DFT results

## a-In-Ga-O (cation ratio In:Ga = 1:2), O vacancy holding one H (charge 0; as H on metal; the missing O was bonded to 1 In and 2 Ga; nearest metals Ga at 1.7 Å, Ga at 1.9 Å, Ga at 3.0 Å, Ga at 3.2 Å and In at 3.3 Å)
r²SCAN results
remark: not checked against measurements; a learned potential made the glass; it may ionize in a larger cell; this form is never the stable one in HSE06
standard deviation of the full EPR spectrum due to In, Ga and H hyperfine splittings: 282.0 mT
second-moment width √M2 of the full In, Ga and H ESR hyperfine envelope omitting the nucleus with the largest share of M2: 50.4 mT
participation ratio (PR) of the spin density as a fraction of a roughly 180-atom cell: 0.056